ωB97X-D3(BJ) gives the gas-phase protolysis Pt(CH3)3Cp + PH3 → Pt(CH3)2(PH2)Cp + CH4 a Pt-P distance (new bond in the first product) of 2.30 Å, a Pt-P Mayer bond order (new bond in the first product) of 0.97, a Hirshfeld charge on the Pt in the first product of 0.44 e, a H-C distance (new bond in the second product) of 1.10 Å and a H-C Mayer bond order (new bond in the second product) of 1.00.